transition-state theory on HSE06-D3(BJ)//r2SCAN+rVV10 run on (111)-oriented silicon in which every top surface atom carries one H atom, etch step (*Si)GeH2(OH) → *SiH + GeH(OH)(g) (GeH(OH) leaving), lateral cell size: 1.15 nm² (remark: r2SCAN+rVV10 missed its lab check on barriers) finished: log10 of the rate constant of crossing the barrier in s⁻¹ (25 °C) = -12.7, log10 of the rate constant of crossing the barrier in s⁻¹ (250 °C) = -1.7, log10 of the rate constant of crossing the barrier in s⁻¹ (600 °C) = 4.2
transition-state theory on r2SCAN+rVV10 run on NH₂-terminated α-cristobalite SiO₂(101) surface (4.9 groups per nm²), reaction N-H* + Zr(NMe2)4 → N-Zr(NMe2)3* + HNMe2 (first ligand exchange), 1.63 nm² simulation cell (remark: this method missed its lab check on barriers; the products lie above the transition state; the surface is metastable, as it has a lower form) finished: log10 of the rate constant of crossing the barrier in s⁻¹ (from the adsorbed state, 100 °C) = 8.6, log10 of the rate constant of crossing the barrier in s⁻¹ (from the adsorbed state, 200 °C) = 9.5, log10 of the rate constant of crossing the barrier in s⁻¹ (from the adsorbed state, 300 °C) = 10.2, log10 of the rate constant of crossing the barrier in s⁻¹ (from the adsorbed state, 400 °C) = 10.6
transition-state theory on HSE06-D3(BJ)//r2SCAN+rVV10 run on hydroxylated monoclinic HfO₂(-111) with 2.3×10¹⁴ cm⁻² terminal and 2.3×10¹⁴ cm⁻² bridging OH groups, reaction O-H* + O-Hf(NMe2)3* → (O)2Hf(NMe2)2* + HNMe2 (later ligand exchange; following O-H* + Hf(NMe2)4 → O-Hf(NMe2)3* + HNMe2; the grafted Hf is bonded to two O of the surface), 1.31 nm² simulation cell (remark: r2SCAN+rVV10 missed its lab check on barriers; the products lie above the transition state) finished: log10 of the rate constant of crossing the barrier in s⁻¹ (100 °C) = -4.5, log10 of the rate constant of crossing the barrier in s⁻¹ (200 °C) = -0.7, log10 of the rate constant of crossing the barrier in s⁻¹ (300 °C) = 1.7, log10 of the rate constant of crossing the barrier in s⁻¹ (400 °C) = 3.5
transition-state theory on RPBE//r2SCAN+rVV10 run on Pt(111) with 8.4 O per nm² on its terrace, etch step *PtO + *O → PtO2(g) (the Pt is an adatom, and takes O from the terrace), 1.07 nm² cell (remark: not checked against measurements; the products lie above the transition state; the saddle may be that of another motion) finished: log10 of the rate constant of crossing the barrier in s⁻¹ (25 °C) = 7.0, log10 of the rate constant of crossing the barrier in s⁻¹ (250 °C) = 9.5, log10 of the rate constant of crossing the barrier in s⁻¹ (600 °C) = 10.9
transition-state theory on r2SCAN+rVV10 run on otherwise clean Si(001)-2×1, with one Sb atom in the nearest like top site that isn't bonded to the site, reaction Cl* + H* → HCl(g) (recombinative desorption) at the two atoms of one dimer (Si-Cl and Si-H), 2.36 nm² cell (remark: this method missed its lab check on barriers; the products lie above the transition state; the saddle may be that of another motion) finished: log10 of the rate constant of crossing the barrier in s⁻¹ (400 °C) = -5.5, log10 of the rate constant of crossing the barrier in s⁻¹ (600 °C) = -0.9, log10 of the rate constant of crossing the barrier in s⁻¹ (800 °C) = 2.1, log10 of the rate constant of crossing the barrier in s⁻¹ (1000 °C) = 4.1
transition-state theory on RPBE//r2SCAN+rVV10 run on otherwise adsorbate-free Ge(001)-2×1 at +1.5% in-plane strain, reaction SiH2* → SiH* + H* (decomposition of an adsorbed fragment; the group's H moves to a surface Ge atom that is bonded to its site) bridging neighbouring atoms of two dimers in one row (Ge and Ge), 2.64 nm² simulation cell (remark: r2SCAN+rVV10 missed its lab check on barriers; a state with two lone dangling bonds may have a lower, spin-polarized form) finished: log10 of the rate constant of crossing the barrier in s⁻¹ (300 °C) = 6.1, log10 of the rate constant of crossing the barrier in s⁻¹ (400 °C) = 7.1, log10 of the rate constant of crossing the barrier in s⁻¹ (500 °C) = 7.9
transition-state theory on rev-vdW-DF2//r2SCAN+rVV10 run on otherwise H-covered Si(001)-2×1, reaction C2H2(g) → C2H2* (addition to dangling bonds; one C atom bonds to each site) at the two atoms of one dimer (bare Ge and bare Ge), 2.36 nm² cell (remark: r2SCAN+rVV10 missed its lab check on barriers) finished: log10 of the rate constant of crossing the barrier in s⁻¹ (from the adsorbed state, 800 °C) = 10.9, log10 of the rate constant of crossing the barrier in s⁻¹ (from the adsorbed state, 1000 °C) = 11.1
transition-state theory on HSE06-D3(BJ)//r2SCAN+rVV10 run on β-Si₃N₄(0001) surface with 6.0 NH₂/nm² and 6.0 NH/nm², reaction N-H* + SiPh(OMe)3 → N-SiPh(OMe)2* + MeOH (first ligand exchange), 1.50 nm² simulation cell (remark: r2SCAN+rVV10 missed its lab check on barriers; a higher saddle may lie on the way) finished: log10 of the rate constant of crossing the barrier in s⁻¹ (from the adsorbed state, 100 °C) = -1.5, log10 of the rate constant of crossing the barrier in s⁻¹ (from the adsorbed state, 200 °C) = 1.3, log10 of the rate constant of crossing the barrier in s⁻¹ (from the adsorbed state, 300 °C) = 3.2, log10 of the rate constant of crossing the barrier in s⁻¹ (from the adsorbed state, 400 °C) = 4.5
transition-state theory on HSE06-D3(BJ)//r2SCAN+rVV10 run on clean Si(001)-2×1, with one Ga atom in the nearest like top site that isn't bonded to the site, reaction SiH3CH3(g) → SiH2CH3* + H* (dissociative adsorption) at the two atoms of one dimer (bare Si and bare Si), 2.36 nm² cell (remark: r2SCAN+rVV10 missed its lab check on barriers) finished: log10 of the rate constant of crossing the barrier in s⁻¹ (from the adsorbed state, 800 °C) = 10.8, log10 of the rate constant of crossing the barrier in s⁻¹ (from the adsorbed state, 1000 °C) = 11.0
transition-state theory on rev-vdW-DF2//r2SCAN+rVV10 run on clean Si(001)-2×1, with its top layer of Ge, reaction As (adatom) + Ge (top layer) → As (top layer) + Ge (adatom) (an adatom's exchange into the top layer), 2.36 nm² cell (remark: not checked against measurements) finished: log10 of the rate constant of crossing the barrier in s⁻¹ (400 °C) = 8.6, log10 of the rate constant of crossing the barrier in s⁻¹ (600 °C) = 9.6, log10 of the rate constant of crossing the barrier in s⁻¹ (800 °C) = 10.2, log10 of the rate constant of crossing the barrier in s⁻¹ (1000 °C) = 10.6
transition-state theory on ωB97M-V//r2SCAN+rVV10 run on wurtzite-phase ZnO(0001) ALD starting surface with 5.6 bridging hydroxyls (OH) per nm², reaction O-H* + O-GaMe2* → (O)2GaMe* + CH4 (later ligand exchange; following O-H* + GaMe3 → O-GaMe2* + CH4; the grafted Ga is bonded to one O and one OH of the surface), 1.08 nm² simulation cell (remark: r2SCAN+rVV10 missed its lab check on barriers; may be largely strain; the polar slab has an unscreened field) finished: log10 of the rate constant of crossing the barrier in s⁻¹ (from an intermediate, 100 °C) = -3.8, log10 of the rate constant of crossing the barrier in s⁻¹ (from an intermediate, 200 °C) = -0.4, log10 of the rate constant of crossing the barrier in s⁻¹ (from an intermediate, 300 °C) = 1.8, log10 of the rate constant of crossing the barrier in s⁻¹ (from an intermediate, 400 °C) = 3.3
transition-state theory on rev-vdW-DF2//r2SCAN+rVV10 run on otherwise H-covered Si(001)-2×1, reaction Ge2H6(g) → GeH3* + GeH3* (dissociative adsorption; GeH3 goes to the Si atom and GeH3 to the C atom) at the two atoms of one dimer (bare Si and bare C), 2.36 nm² cell (remark: r2SCAN+rVV10 missed its lab check on barriers) finished: log10 of the rate constant of crossing the barrier in s⁻¹ (from the adsorbed state, 800 °C) = 10.0, log10 of the rate constant of crossing the barrier in s⁻¹ (from the adsorbed state, 1000 °C) = 10.4
transition-state theory on RPBE//r2SCAN+rVV10 run on unpassivated clean AlN(10-10) surface, reaction In (adatom) + Al (top layer) → In (top layer) + Al (adatom) (an adatom's exchange into the top layer), 1.23 nm² simulation cell (remark: not checked against measurements) finished: log10 of the rate constant of crossing the barrier in s⁻¹ (1100 °C) = 2.7, log10 of the rate constant of crossing the barrier in s⁻¹ (1350 °C) = 4.3, log10 of the rate constant of crossing the barrier in s⁻¹ (1600 °C) = 5.4